Relaxed structures from a DFT study of interstitial H in amorphous In-Sn oxide (In:Sn = 5:1)

They can include metastable forms and reference structures, such as a clean host or a free molecule. Learned potentials proposed many of the starting structures, and made any amorphous part.

A periodic cell (HIn50O95Sn10, charge +1), relaxed in HSE06:
156
Lattice="12.6309 0 0 0 12.6309 0 0 0 12.6309" pbc="T T T"
O 0.168 1.34 0.045
In 8.442 1.784 0.029
In 10.021 11.452 0.062
In 5.144 1.785 0.244
O 8.314 10.334 0.358
O 3.123 1.547 0.541
O 6.761 0.605 0.597
O 1.885 4.007 0.644
O 4.403 11.279 0.615
In 6.45 11.127 0.765
O 7.967 3.567 0.981
O 2.787 8.764 0.981
O 11.786 11.185 1.031
In 8.164 8.286 1.069
O 6.13 8.849 1.054
O 10.248 8.398 1.191
O 9.778 0.673 1.345
O 7.449 6.281 1.317
H 1.47 3.577 1.411
O 0.517 6.409 1.463
O 4.334 6.455 1.523
In 11.535 1.868 1.591
In 9.354 5.114 1.555
In 3.893 4.374 1.667
O 1.536 11.749 1.929
O 10.999 3.772 2.125
In 2.368 7.082 2.117
O 5.123 2.847 2.301
In 3.458 10.344 2.293
In 2.575 0.952 2.403
O 0.818 2.083 2.68
In 12.489 5.086 2.933
In 5.942 7.339 2.907
In 11.249 7.999 2.946
Sn 12.36 11.138 2.902
O 10.515 6.141 3.012
O 2.424 4.886 3.133
O 0.185 9.247 3.133
O 7.424 11.514 3.12
O 7.982 8.163 3.231
O 4.009 12.315 3.257
In 9.134 0.324 3.449
In 6.639 3.684 3.473
O 8.467 4.792 3.515
O 5.021 9.102 3.534
O 10.336 11.165 3.526
O 10.992 1.53 3.748
O 8.117 2.12 3.803
O 5.308 5.494 3.784
O 2.818 7.402 4.087
In 8.64 9.946 4.165
O 2.542 10.075 4.228
In 9.921 3.426 4.261
In 5.943 12.311 4.343
O 0.048 6.71 4.397
O 0.361 12.238 4.438
Sn 0.25 1.782 4.61
In 8.943 6.593 4.586
O 12.327 3.824 4.682
O 2.341 1.474 4.827
Sn 3.387 5.549 4.804
O 10.179 8.454 4.83
In 1.219 8.509 4.928
In 2.711 11.958 5.025
O 5.646 1.485 5.29
In 4.276 8.98 5.443
O 8.13 0.159 5.594
O 7.01 3.908 5.556
O 7.207 6.987 5.698
O 4.658 11.297 5.668
O 10.255 5.41 5.831
Sn 7.54 2.05 6.008
O 4.218 4.155 5.997
Sn 12.391 5.445 6.02
O 7.856 10.155 6.032
O 9.508 2.638 6.112
O 1.805 5.568 6.166
O 4.379 6.773 6.16
O 0.018 9.658 6.157
In 3.782 2.208 6.263
In 6.01 5.429 6.449
In 12.238 11.738 6.414
O 12.323 1.25 6.485
O 2.533 8.703 6.709
Sn 10.89 8.791 6.776
O 10.449 10.816 6.881
O 1.895 11.932 6.913
O 12.111 7.098 7.148
In 7.374 8.515 7.13
O 5.382 9.264 7.261
In 8.602 11.731 7.356
O 9.305 7.73 7.467
In 10.827 2.403 7.626
O 12.014 4.213 7.573
In 2.727 6.792 7.651
In 4.994 11.655 7.656
O 4.252 0.955 7.827
In 9.675 5.646 7.849
O 2.168 2.549 7.921
O 7.223 2.162 7.958
In 1.746 10.165 8.09
O 7.405 5.466 8.251
O 6.822 12.03 8.41
In 1.217 0.755 8.492
O 9.989 0.615 8.558
O 0.112 11.543 8.568
O 11.545 8.961 8.735
O 9.547 3.766 8.957
In 0.918 3.87 9.011
O 1.324 5.911 8.991
O 4.266 6.747 9.026
O 3.71 10.731 9.04
O 8.969 10.55 9.114
Sn 12.513 7.289 9.196
In 4.774 8.778 9.191
O 12.198 1.988 9.33
Sn 7.366 3.557 9.318
O 1.613 8.502 9.302
O 6.939 8.552 9.327
In 3.942 2.099 9.522
O 5.299 3.797 9.467
In 11.009 10.769 9.496
O 10.76 6.289 9.643
In 7.296 6.666 10.078
In 6.971 0.232 10.277
O 2.21 0.874 10.359
Sn 10.647 1.101 10.387
O 2.686 3.663 10.418
In 4.071 5.254 10.554
Sn 8.139 9.764 10.718
O 7.306 2.208 10.84
In 10.462 4.476 10.821
O 7.983 4.864 10.849
O 4.91 0.663 10.887
O 0.006 4.201 10.992
O 4.1 9.125 11.108
O 6.539 10.914 11.103
O 11.57 12.114 11.085
In 3.85 11.417 11.165
O 8.988 0.106 11.263
O 0.025 7.559 11.302
O 10.233 9.761 11.254
O 5.684 6.408 11.415
In 1.993 8.638 11.415
O 1.858 10.727 11.441
O 8.387 7.885 11.479
O 10.245 2.549 11.676
In 1.699 2.395 11.786
O 2.699 6.57 11.762
In 10.599 7.743 11.861
In 0.826 5.681 12.135
O 4.876 3.903 12.423
O 10.417 5.734 12.472
In 0.676 11.978 12.459
In 6.723 4.874 12.563
In 4.665 7.854 12.626

A periodic cell (HIn50O95Sn10, charge +1), relaxed in r2SCAN:
156
Lattice="12.6309 0 0 0 12.6309 0 0 0 12.6309" pbc="T T T"
O 0.028 1.408 0.024
In 8.354 1.735 0.069
In 10.073 11.41 0.053
O 8.353 10.283 0.336
In 4.961 1.511 0.465
O 1.751 4.244 0.748
O 4.517 11.379 0.665
O 6.734 0.581 0.774
O 2.934 1.615 0.844
O 2.84 8.903 0.845
O 6.183 8.803 1.006
In 6.556 11.088 0.977
O 11.875 11.431 0.985
O 7.886 3.497 1.079
In 8.247 8.197 1.092
O 10.35 8.417 1.166
O 7.393 6.214 1.342
O 9.658 0.64 1.411
In 3.795 4.448 1.499
O 4.206 6.498 1.507
In 11.417 1.814 1.589
In 9.347 5.012 1.576
O 0.478 6.44 1.589
O 1.637 11.625 1.758
H 1.956 12.539 1.815
In 2.294 7.354 2.038
O 11.13 3.806 2.056
In 3.507 10.445 2.249
O 4.86 2.82 2.465
In 0.474 4.445 2.604
O 0.771 2.132 2.747
In 5.921 7.313 2.849
In 11.518 7.656 2.751
Sn 12.281 11.073 2.864
In 2.977 1.926 2.958
O 10.265 6.144 3.039
O 0.246 9.204 2.986
O 7.381 11.432 3.129
O 7.922 8.168 3.223
O 2.545 4.354 3.318
O 3.976 12.607 3.273
O 4.955 9.082 3.415
In 9.026 0.362 3.508
In 6.57 3.66 3.477
O 8.454 4.551 3.55
O 10.322 11.206 3.52
O 5.287 5.447 3.7
O 10.837 1.615 3.757
O 7.31 1.668 3.846
O 2.781 7.276 3.997
In 8.702 9.913 4.146
O 2.545 10.091 4.127
O 0.376 12.243 4.339
In 5.925 12.534 4.28
In 10.139 3.663 4.375
O 0.069 6.759 4.368
In 8.922 6.638 4.548
Sn 0.149 1.736 4.627
O 12.367 3.822 4.657
Sn 3.427 5.489 4.79
O 10.204 8.457 4.832
In 1.233 8.511 4.881
In 2.709 11.998 4.921
O 2.287 1.596 4.967
In 4.34 9.03 5.386
O 6.851 3.816 5.588
O 4.659 11.254 5.58
O 8.214 0.166 5.651
O 7.212 6.915 5.688
O 10.271 5.424 5.765
O 5.446 1.187 5.941
Sn 12.421 5.486 5.926
Sn 7.439 2.003 6.095
O 9.407 2.68 6.069
O 4.211 4.159 6.108
O 1.82 5.556 6.143
O 4.387 6.775 6.08
O 0.015 9.687 6.074
O 8.002 10.106 6.058
O 12.171 1.214 6.446
In 12.31 11.739 6.438
In 6.001 5.419 6.547
In 3.578 2.306 6.59
O 2.566 8.742 6.626
Sn 10.907 8.791 6.742
O 1.917 11.976 6.824
O 12.142 7.1 7.137
In 7.45 8.456 7.12
O 5.487 9.149 7.137
O 10.526 10.84 7.054
In 8.59 11.7 7.381
O 9.36 7.67 7.506
In 4.946 11.997 7.494
In 10.746 2.374 7.613
O 11.869 4.306 7.551
In 2.734 6.828 7.59
O 1.849 2.628 7.825
In 9.818 5.605 7.852
O 7.228 2.1 8.068
In 1.866 10.22 8.057
O 3.812 0.981 8.218
O 7.413 5.442 8.281
O 6.754 12.02 8.39
O 9.928 0.614 8.602
O 0.236 11.573 8.611
In 1.328 0.779 8.652
O 11.588 8.978 8.718
O 4.334 6.767 8.919
O 3.828 10.774 8.92
O 9.547 3.751 8.993
In 0.772 3.903 9.047
O 1.369 5.908 9.003
In 4.841 8.84 9.053
Sn 12.558 7.313 9.177
O 1.692 8.499 9.215
O 8.907 10.596 9.167
O 12.13 2.022 9.328
O 6.968 8.549 9.343
Sn 7.388 3.562 9.358
In 10.996 10.806 9.413
O 5.3 3.832 9.502
O 10.807 6.311 9.709
In 4.02 2.159 9.911
In 7.29 6.649 10.097
In 7.009 0.219 10.248
Sn 10.617 1.14 10.425
In 3.985 5.343 10.437
O 2.656 3.693 10.463
O 2.029 0.968 10.664
Sn 8.112 9.759 10.767
O 7.278 2.193 10.866
In 10.427 4.483 10.887
O 8.016 4.851 10.905
O 4.918 0.627 11.033
O 12.612 4.229 11.046
O 4.184 9.093 11.013
O 11.568 12.12 11.022
O 6.493 10.938 11.136
O 10.254 9.762 11.213
In 4.09 11.271 11.159
O 8.975 0.093 11.31
O 0.074 7.621 11.298
In 2.031 8.705 11.33
O 1.994 10.784 11.321
O 5.652 6.313 11.416
O 8.385 7.854 11.502
O 2.719 6.648 11.713
O 10.171 2.562 11.752
In 10.605 7.745 11.798
In 1.588 2.608 12.024
In 0.82 5.765 12.162
In 0.783 12.163 12.181
O 4.881 3.695 12.478
O 10.414 5.758 12.521
In 6.681 4.772 12.564
In 4.695 7.837 12.572

A periodic cell (HIn50O95Sn10, charge +1), relaxed in HSE06:
156
Lattice="12.6309 0 0 0 12.6309 0 0 0 12.6309" pbc="T T T"
In 8.367 1.744 0.045
In 10.058 11.415 0.041
O 0.069 1.391 0.068
O 8.35 10.285 0.348
In 4.997 1.561 0.437
O 6.736 0.585 0.732
O 1.765 4.236 0.732
O 4.535 11.318 0.688
O 2.986 1.656 0.848
O 2.84 8.867 0.86
O 7.931 3.512 1.026
O 6.19 8.776 1.019
In 6.566 11.095 0.994
O 11.841 11.432 1.002
In 8.26 8.196 1.093
O 10.359 8.378 1.137
O 7.417 6.219 1.347
O 9.656 0.664 1.41
In 3.802 4.423 1.493
O 4.224 6.466 1.491
In 11.415 1.82 1.587
In 9.368 5.005 1.577
O 0.511 6.417 1.587
O 1.616 11.607 1.759
H 1.934 12.511 1.857
O 11.171 3.814 2.02
In 2.338 7.299 2.036
In 3.486 10.414 2.249
O 4.867 2.834 2.498
In 0.502 4.401 2.584
In 11.565 7.611 2.682
O 0.794 2.127 2.762
In 5.938 7.32 2.844
Sn 12.224 11.071 2.879
In 3 1.905 2.963
O 10.252 6.17 3.028
O 0.185 9.219 3.011
O 7.352 11.446 3.142
O 7.928 8.192 3.221
O 2.555 4.377 3.301
O 3.963 12.6 3.294
O 4.929 9.048 3.432
In 9.016 0.378 3.508
In 6.575 3.668 3.497
O 8.476 4.523 3.532
O 10.277 11.217 3.521
O 10.843 1.631 3.744
O 5.306 5.473 3.718
O 7.313 1.666 3.85
O 2.753 7.263 4.001
O 2.535 10.092 4.125
In 8.677 9.924 4.174
O 0.338 12.238 4.331
In 5.909 12.54 4.286
In 10.143 3.667 4.394
O 0.041 6.795 4.387
In 8.949 6.664 4.548
Sn 0.144 1.731 4.622
O 12.365 3.826 4.647
Sn 3.43 5.49 4.784
In 1.215 8.526 4.871
O 10.151 8.48 4.894
In 2.705 11.985 4.931
O 2.283 1.583 4.967
In 4.333 9.029 5.398
O 6.853 3.807 5.581
O 4.647 11.253 5.603
O 8.24 0.178 5.662
O 7.245 6.907 5.688
O 10.279 5.428 5.765
O 5.462 1.181 5.93
Sn 12.424 5.495 5.915
Sn 7.446 1.999 6.088
O 9.413 2.678 6.063
O 4.206 4.138 6.071
O 1.816 5.56 6.13
O 4.385 6.75 6.085
O 0.001 9.679 6.086
O 7.978 10.12 6.08
O 12.167 1.21 6.435
In 12.305 11.731 6.445
In 6.013 5.418 6.51
In 3.568 2.303 6.58
O 2.556 8.733 6.624
Sn 10.899 8.789 6.762
O 1.892 11.962 6.814
In 7.45 8.447 7.11
O 5.482 9.1 7.136
O 10.527 10.837 7.076
O 12.106 7.082 7.155
In 8.594 11.706 7.389
O 11.889 4.302 7.535
O 9.351 7.672 7.541
In 4.959 12.007 7.502
In 10.742 2.391 7.606
In 2.737 6.822 7.571
O 1.869 2.621 7.87
In 9.863 5.63 7.854
O 7.229 2.146 8.041
In 1.882 10.227 8.053
O 3.833 0.988 8.188
O 7.338 5.445 8.286
O 6.761 12.052 8.393
O 9.912 0.649 8.589
O 0.237 11.57 8.615
In 1.274 0.79 8.664
O 11.575 8.967 8.729
O 4.288 6.792 8.938
O 3.838 10.767 8.918
O 9.543 3.803 8.972
In 0.775 3.917 9.043
O 1.365 5.922 8.979
In 4.844 8.841 9.058
Sn 12.568 7.322 9.182
O 1.665 8.534 9.23
O 8.914 10.633 9.195
O 12.113 2.026 9.317
Sn 7.363 3.576 9.348
O 6.966 8.557 9.342
In 11.002 10.788 9.425
O 5.278 3.805 9.531
O 10.831 6.318 9.718
In 3.979 2.143 9.891
In 7.278 6.657 10.083
In 7 0.212 10.263
Sn 10.603 1.128 10.4
In 3.997 5.343 10.428
O 2.664 3.704 10.488
O 2.027 0.991 10.642
O 7.303 2.18 10.833
Sn 8.114 9.758 10.764
In 10.433 4.479 10.873
O 7.991 4.858 10.878
O 4.899 0.623 11.03
O 12.616 4.245 11.029
O 4.185 9.097 11.021
O 11.567 12.127 11.017
O 6.508 10.935 11.135
O 10.246 9.758 11.22
In 4.096 11.264 11.189
O 8.982 0.095 11.313
O 0.08 7.611 11.302
In 2.039 8.704 11.331
O 5.651 6.321 11.41
O 2.005 10.788 11.373
O 8.379 7.864 11.489
O 10.185 2.552 11.709
O 2.722 6.651 11.702
In 10.6 7.728 11.774
In 1.606 2.591 12.029
In 0.848 5.757 12.143
In 0.759 12.138 12.214
O 4.939 3.704 12.514
O 10.376 5.748 12.495
In 6.711 4.805 12.564
In 4.703 7.837 12.573

A periodic cell (HIn50O95Sn10, charge +1), relaxed in r2SCAN:
156
Lattice="12.6309 0 0 0 12.6309 0 0 0 12.6309" pbc="T T T"
In 4.647 7.779 0.022
O 0.107 1.356 0.06
In 8.434 1.775 0.052
In 10.056 11.422 0.063
In 5.136 1.776 0.254
O 8.294 10.33 0.317
O 6.765 0.622 0.657
O 3.091 1.914 0.661
O 4.446 11.384 0.677
O 1.58 4.25 0.792
O 2.841 8.867 0.936
In 6.49 11.153 0.926
O 7.947 3.561 1.005
O 11.875 11.206 0.957
In 8.164 8.273 1.068
O 6.106 8.819 1.081
O 10.262 8.434 1.179
O 9.754 0.624 1.347
O 7.395 6.277 1.33
In 3.626 4.224 1.443
In 9.337 5.114 1.549
O 0.415 6.604 1.52
In 11.515 1.812 1.63
O 4.178 6.336 1.554
O 1.604 11.762 1.888
In 2.31 7.242 2.04
O 10.948 3.721 2.103
O 5.095 2.954 2.252
In 3.477 10.402 2.312
In 2.564 0.974 2.397
O 0.779 2.029 2.731
In 12.593 4.915 2.74
In 11.411 7.87 2.822
Sn 12.412 11.13 2.846
In 5.938 7.341 2.925
O 10.536 6.077 3.001
O 0.266 9.237 3.089
O 7.406 11.489 3.07
O 7.989 8.165 3.22
O 4.023 12.374 3.287
In 9.115 0.338 3.449
O 2.451 4.467 3.412
In 6.599 3.735 3.454
O 8.429 4.823 3.504
O 5.015 9.118 3.531
O 10.372 11.185 3.484
H 2.283 3.565 3.738
O 10.945 1.522 3.785
O 8.064 2.133 3.795
O 5.335 5.554 3.892
O 2.802 7.292 4.015
In 8.734 9.924 4.133
O 2.567 10.075 4.245
In 9.906 3.474 4.261
O 0.107 6.664 4.325
O 0.401 12.223 4.428
In 5.985 12.328 4.387
Sn 0.213 1.755 4.646
O 12.359 3.814 4.627
In 8.973 6.623 4.556
O 10.258 8.44 4.78
O 2.341 1.57 4.861
Sn 3.472 5.574 4.885
In 1.247 8.482 4.917
In 2.716 11.999 5.026
O 5.598 1.501 5.349
In 4.322 9.033 5.466
O 8.054 0.146 5.551
O 7.026 3.94 5.562
O 7.232 7.024 5.698
O 4.662 11.312 5.677
O 10.256 5.374 5.779
Sn 12.408 5.438 5.945
Sn 7.511 2.071 6.003
O 7.888 10.161 5.983
O 9.496 2.603 6.095
O 4.255 4.19 6.125
O 0.051 9.66 6.146
O 1.83 5.58 6.184
O 4.406 6.849 6.2
In 3.771 2.231 6.374
In 12.259 11.73 6.411
O 12.304 1.235 6.517
In 6.051 5.47 6.491
O 2.554 8.721 6.687
Sn 10.915 8.783 6.737
O 10.456 10.818 6.881
O 1.915 11.97 6.925
O 12.126 7.085 7.114
In 7.423 8.544 7.144
O 5.435 9.316 7.272
In 8.591 11.739 7.334
O 9.34 7.709 7.443
O 11.984 4.233 7.538
In 10.8 2.393 7.625
In 2.712 6.823 7.683
In 4.977 11.676 7.674
In 9.712 5.618 7.822
O 4.225 0.961 7.945
O 7.255 2.123 7.978
O 2.139 2.544 7.966
In 1.762 10.178 8.079
O 7.432 5.466 8.264
O 6.822 12.034 8.406
O 9.98 0.552 8.545
In 1.19 0.755 8.582
O 0.121 11.537 8.577
O 11.563 8.975 8.709
O 9.542 3.742 8.958
In 0.872 3.881 9.013
O 1.318 5.911 9.023
O 4.3 6.736 9.012
O 3.719 10.711 9.049
O 8.917 10.491 9.068
Sn 12.502 7.292 9.178
In 4.798 8.768 9.178
O 12.14 2.012 9.325
Sn 7.345 3.551 9.323
O 1.649 8.477 9.253
O 6.949 8.542 9.34
O 5.278 3.79 9.433
In 10.961 10.79 9.442
In 3.858 2.11 9.645
O 10.74 6.301 9.652
In 7.325 6.657 10.097
In 6.946 0.255 10.268
Sn 10.604 1.104 10.387
O 2.046 0.982 10.526
O 2.638 3.721 10.454
In 4.069 5.259 10.532
Sn 8.094 9.79 10.732
In 10.419 4.48 10.838
O 4.868 0.671 10.943
O 7.268 2.219 10.874
O 8.004 4.846 10.88
O 12.602 4.216 10.994
O 11.566 12.12 11.047
O 4.161 9.093 11.118
O 6.457 10.94 11.103
O 10.218 9.781 11.221
In 4.019 11.307 11.204
O 8.961 0.083 11.256
O 0.024 7.608 11.283
O 5.692 6.392 11.421
In 2.015 8.676 11.366
O 1.942 10.755 11.376
O 8.381 7.888 11.5
O 10.213 2.55 11.695
O 2.702 6.645 11.758
In 10.587 7.767 11.833
In 1.517 2.642 11.921
In 0.789 5.755 12.149
O 4.844 3.885 12.311
In 0.745 12.071 12.306
O 10.458 5.754 12.492
In 6.678 4.841 12.586

A periodic cell (HIn50O95Sn10, charge +1), relaxed in HSE06:
156
Lattice="12.6309 0 0 0 12.6309 0 0 0 12.6309" pbc="T T T"
In 8.462 1.784 0.029
In 4.639 7.784 0
O 0.171 1.351 0.084
In 10.037 11.439 0.072
In 5.169 1.778 0.246
O 8.304 10.325 0.359
O 6.787 0.619 0.622
O 3.144 1.765 0.632
O 1.784 4.189 0.623
O 4.46 11.327 0.682
In 6.497 11.158 0.888
O 7.97 3.56 0.967
O 2.827 8.844 0.954
O 11.83 11.204 0.998
In 8.15 8.264 1.071
O 6.097 8.783 1.088
O 10.24 8.419 1.199
O 9.784 0.662 1.349
O 7.409 6.264 1.318
In 3.7 4.252 1.436
In 9.318 5.112 1.541
O 4.2 6.355 1.541
O 0.475 6.488 1.493
In 11.552 1.853 1.628
O 1.568 11.734 1.906
In 2.315 7.202 2.033
O 10.935 3.741 2.134
O 5.135 2.974 2.235
In 3.481 10.372 2.323
In 2.547 0.935 2.379
O 0.802 2.015 2.752
In 12.421 5.064 2.849
In 5.914 7.351 2.902
In 11.28 7.981 2.928
Sn 12.383 11.135 2.875
O 10.491 6.141 2.982
O 0.215 9.242 3.107
O 7.383 11.51 3.093
O 7.967 8.166 3.231
O 3.996 12.353 3.291
In 9.118 0.338 3.439
O 2.493 4.512 3.36
In 6.596 3.743 3.471
O 8.44 4.809 3.507
O 10.331 11.171 3.491
H 2.196 3.63 3.622
O 4.986 9.1 3.552
O 10.958 1.529 3.773
O 8.07 2.125 3.797
O 5.329 5.573 3.883
O 2.756 7.279 4.009
In 8.663 9.94 4.151
O 2.554 10.072 4.248
In 9.879 3.43 4.253
O 0.036 6.694 4.365
O 0.367 12.217 4.439
In 5.956 12.344 4.385
O 12.367 3.831 4.643
In 8.937 6.602 4.578
Sn 0.214 1.756 4.653
O 10.191 8.451 4.811
O 2.324 1.526 4.89
Sn 3.462 5.577 4.872
In 1.238 8.489 4.916
In 2.704 11.985 5.035
O 5.602 1.511 5.33
In 4.31 9.034 5.486
O 8.06 0.154 5.573
O 7.005 3.932 5.553
O 7.234 7.008 5.733
O 4.657 11.319 5.691
O 10.251 5.396 5.803
Sn 7.511 2.069 5.999
Sn 12.4 5.441 5.986
O 7.884 10.164 6.017
O 9.491 2.617 6.097
O 4.242 4.192 6.102
O 0.014 9.647 6.122
O 1.82 5.605 6.165
O 4.393 6.842 6.189
In 3.753 2.239 6.347
In 12.255 11.72 6.428
O 12.281 1.225 6.503
In 6.037 5.461 6.485
O 2.537 8.725 6.694
Sn 10.903 8.787 6.76
O 10.457 10.816 6.9
O 1.895 11.948 6.925
O 12.107 7.087 7.135
In 7.411 8.54 7.149
O 5.425 9.302 7.279
In 8.602 11.747 7.352
O 12.01 4.213 7.541
O 9.329 7.731 7.464
In 10.798 2.407 7.624
In 2.71 6.828 7.67
In 4.988 11.692 7.681
In 9.689 5.644 7.832
O 4.231 0.973 7.904
O 2.125 2.542 7.925
O 7.249 2.156 7.954
In 1.778 10.188 8.1
O 7.418 5.473 8.263
O 6.827 12.038 8.417
O 9.961 0.597 8.55
In 1.187 0.767 8.561
O 0.124 11.538 8.587
O 11.559 8.967 8.722
O 9.546 3.771 8.947
In 0.899 3.882 9.007
O 1.314 5.924 8.991
O 4.279 6.76 9.009
O 8.948 10.539 9.115
O 3.731 10.722 9.051
Sn 12.499 7.288 9.192
In 4.808 8.777 9.191
O 12.146 1.998 9.315
Sn 7.361 3.551 9.315
O 1.623 8.504 9.273
O 6.96 8.544 9.342
O 5.301 3.783 9.429
In 10.991 10.767 9.482
In 3.896 2.103 9.608
O 10.746 6.296 9.639
In 7.329 6.661 10.099
In 6.968 0.231 10.286
Sn 10.622 1.096 10.376
O 2.675 3.721 10.393
O 2.113 0.998 10.454
In 4.095 5.254 10.505
Sn 8.125 9.775 10.738
O 7.309 2.198 10.839
In 10.458 4.482 10.821
O 4.893 0.648 10.925
O 7.986 4.847 10.855
O 12.62 4.232 10.965
O 4.155 9.121 11.118
O 6.513 10.924 11.121
O 11.573 12.121 11.064
In 3.987 11.331 11.216
O 8.987 0.087 11.271
O 0.033 7.573 11.296
O 10.23 9.767 11.255
O 5.692 6.393 11.41
In 2.012 8.68 11.367
O 1.93 10.763 11.422
O 8.39 7.892 11.5
O 10.237 2.548 11.661
O 2.736 6.671 11.727
In 1.627 2.575 11.891
In 10.609 7.752 11.877
In 0.877 5.705 12.127
O 4.89 3.863 12.301
In 0.707 12.028 12.38
O 10.4 5.744 12.475
In 6.701 4.842 12.564

A periodic cell (HIn50O95Sn10, charge -1), relaxed in r2SCAN:
156
Lattice="12.6309 0 0 0 12.6309 0 0 0 12.6309" pbc="T T T"
In 8.347 1.719 0.034
In 6.685 4.745 0.061
In 4.665 7.763 0.066
In 10.073 11.372 0.071
In 4.798 1.496 0.239
O 2.655 1.05 0.277
O 8.31 10.294 0.383
O 6.634 0.59 0.585
O 1.699 4.048 0.719
O 4.44 11.3 0.707
O 8.122 3.537 0.962
In 6.489 11.104 0.977
In 8.261 8.235 1.131
O 10.381 8.451 1.108
O 2.801 8.746 1.05
O 6.152 8.777 1.11
O 11.845 11.405 1.062
O 7.494 6.252 1.349
O 9.649 0.621 1.388
In 3.735 4.246 1.543
In 11.389 1.812 1.588
In 9.415 5.101 1.58
O 4.326 6.347 1.605
O 0.511 6.369 1.589
H 5.846 4.055 2.027
O 11.093 3.789 2.131
O 1.56 11.743 2.07
O 4.207 2.321 2.158
In 2.397 7.058 2.195
In 2.602 1.036 2.429
In 3.414 10.363 2.365
In 0.48 4.361 2.602
In 11.648 7.661 2.61
O 0.728 2.082 2.7
Sn 12.337 11.113 2.932
O 10.332 6.275 3.012
In 5.947 7.413 2.96
O 0.206 9.231 3.117
O 7.379 11.501 3.105
O 2.492 4.846 3.224
O 7.964 8.237 3.258
O 4.003 12.267 3.323
In 9.066 0.363 3.487
In 6.678 3.866 3.544
O 8.525 4.794 3.581
O 5.006 9.183 3.576
O 10.325 11.217 3.579
O 10.924 1.551 3.782
O 7.99 2.14 3.832
O 5.364 5.694 4.059
O 2.856 7.426 4.155
In 8.719 9.95 4.24
In 10.028 3.542 4.32
O 2.501 10.058 4.318
O 0.078 6.774 4.407
In 5.911 12.287 4.392
O 0.308 12.228 4.495
In 8.986 6.697 4.571
Sn 0.196 1.736 4.663
O 12.399 3.801 4.655
O 2.283 1.487 4.856
Sn 3.418 5.601 4.903
In 1.172 8.509 4.982
O 10.152 8.5 4.976
In 2.68 11.973 5.045
O 5.587 1.49 5.326
In 4.251 9.011 5.5
O 8.09 0.149 5.583
O 7.01 3.958 5.62
O 4.621 11.29 5.73
O 10.263 5.407 5.805
O 7.27 7.06 5.769
Sn 12.392 5.473 5.934
Sn 7.512 2.07 5.971
O 9.512 2.606 6.095
O 4.237 4.182 6.06
O 7.791 10.203 6.058
O 1.801 5.585 6.222
O 0.001 9.674 6.241
In 3.742 2.235 6.295
O 4.36 6.84 6.304
In 12.174 11.727 6.447
In 6.028 5.519 6.478
O 12.274 1.24 6.554
O 2.5 8.72 6.774
Sn 10.869 8.776 6.845
O 1.892 11.945 6.946
O 10.394 10.82 6.985
O 12.077 7.071 7.199
In 7.4 8.569 7.225
O 5.383 9.295 7.323
In 8.533 11.769 7.396
O 11.957 4.248 7.539
O 9.299 7.726 7.639
In 10.747 2.396 7.686
In 2.704 6.815 7.735
In 4.92 11.657 7.718
O 2.117 2.607 7.845
O 4.191 0.963 7.868
O 7.281 2.123 7.944
In 9.713 5.646 7.859
In 1.683 10.178 8.141
O 7.385 5.453 8.294
In 1.16 0.795 8.43
O 6.759 12.043 8.453
O 9.982 0.547 8.643
O 0.067 11.565 8.576
O 11.576 8.991 8.793
O 9.529 3.783 8.962
In 0.865 3.885 8.977
O 1.318 5.91 9.068
O 4.272 6.711 9.103
O 8.844 10.474 9.101
O 3.668 10.694 9.105
Sn 12.518 7.298 9.239
In 4.734 8.751 9.223
O 12.135 2.031 9.334
Sn 7.329 3.526 9.319
O 1.642 8.49 9.354
O 6.88 8.504 9.412
O 5.258 3.753 9.455
In 10.905 10.821 9.456
In 3.838 2.088 9.572
O 10.749 6.321 9.733
In 7.259 6.604 10.148
In 6.932 0.185 10.345
O 2.046 1.009 10.297
O 2.619 3.696 10.422
Sn 10.701 1.07 10.491
In 4.057 5.201 10.597
O 7.284 2.161 10.817
Sn 8.071 9.736 10.775
O 4.819 0.589 10.872
In 10.394 4.455 10.868
O 7.965 4.799 10.909
O 12.594 4.186 10.987
O 11.599 12.038 11.09
O 4.118 9.06 11.18
O 10.174 9.748 11.215
O 6.449 10.88 11.165
In 3.943 11.274 11.247
O 8.979 0.038 11.309
O 0.046 7.563 11.357
O 5.67 6.289 11.518
O 8.357 7.838 11.526
In 1.983 8.644 11.494
O 1.896 10.732 11.521
O 10.15 2.539 11.696
In 1.471 2.521 11.803
O 2.709 6.573 11.837
In 10.565 7.714 11.765
In 0.809 5.669 12.173
O 4.824 3.709 12.393
O 10.511 5.731 12.505
In 0.884 12.171 12.533
O 12.516 1.395 12.553
